crystal; symmetry; theory; remark; ΔEf [eV atom⁻¹]
La2ScV; Pmm2, orthorhombic; PBE+rVV10L; doubtful: it includes the strain energy of another functional's geometry; 0.49
GeBi3SbTe7; P3m1, trigonal; optB88-vdW; -; -0.20
Pd3Ni3GeSi2; P-6; PBEsol; -; -0.63
IrRu3Si4; Pm, monoclinic; PBEsol; -; -0.66
CdAl4As4S; R3m; PET-OMat-S (machine-learned potential); -; -0.53
ordered PbS0.25Se0.25Te0.5; P2/m, monoclinic; optB88-vdW; -; -0.56
NdTi2Co10; Immm, orthorhombic; PBE; -; -0.12
KSr2AsCl2; P-6m2, hexagonal; PBEsol; -; -1.69
BaSr2Zr3O9; P-3m1, trigonal; PBEsol; -; -3.38
AlGaB2N4; P-42m; MACE-MPA-0 (machine-learned potential); -; -0.79
Ti3Mo3C2O4; P-3m1, trigonal; PBEsol; -; -1.02
Zn3S2Se; P3m1, trigonal; BLYP; doubtful: it includes the strain energy of another functional's geometry; -0.91
BiSbO3; R-3, rhombohedral; WC; doubtful: it includes the strain energy of another functional's geometry; -1.16
AuCo2Sn; P-6m2, hexagonal; r²SCAN; doubtful: it includes the strain energy of another functional's geometry; 0.30
RuPdGe; P4/nmm; PET-OMat-S (machine-learned potential); -; -0.13
VReSe4; P-6m2, hexagonal; PBE+D3(BJ); -; -0.42